First-principles data

According to DFT-r2SCAN, MgSeO3 in Pnma has a theoretical density of 4.42 g/cc, an energy above the convex hull of competing phases of 37 meV per atom and a cohesive energy (E_coh) of 4.31 eV atom⁻¹.
At the r2SCAN+rVV10 level, Cd2 S4 Sn1 in Imma, No. 74 shows a theoretical density of 4.86 g/cc, an energy above the convex hull of competing phases of 25 meV per atom and a cohesive energy (E_coh) of 3.28 eV atom⁻¹.
At the DFT-r2SCAN level, Br4 K1 Pb1 Rb1 in Imma, No. 74 shows a theoretical density of 3.55 g/cc, an energy above the convex hull of competing phases of 47 meV per atom and a cohesive energy (E_coh) of 2.96 eV atom⁻¹.
At the DFT-r2SCAN level, Hf3 N3 W1 in P4/nmm, No. 129 shows a theoretical density of 14.69 g/cc, a cohesive energy (E_coh) of 7.54 eV atom⁻¹ and a DOS at the Fermi level of 0.21 per eV per atom.
At the r2SCAN+rVV10 level, Zn(OH)2 in Cmc21 shows a theoretical density of 4.08 g/cc, an energy above the convex hull of competing phases of 29 meV per atom and a cohesive energy (E_coh) of 3.69 eV atom⁻¹. When Zn(OH)2 (ε, P212121) is measured, the density is 3.053 g/cm³.
According to DFT-r2SCAN, K1 La1 O4 Ti1 in P4/nmm, No. 129 has a theoretical density of 4.63 g/cc, an energy above the convex hull of competing phases of 48 meV per atom and a cohesive energy (E_coh) of 6.19 eV atom⁻¹.
According to rev-vdW-DF2, SnBiAsTe in R3m has a theoretical density of 7.31 g/cc and a DOS at the Fermi level of 0.05 per eV per atom.
According to DFT-r2SCAN, Li2 P2 S6 in Pnnm, No. 58 has a theoretical density of 2.06 g/cc, an energy above the convex hull of competing phases of 37 meV per atom and a cohesive energy (E_coh) of 3.42 eV atom⁻¹.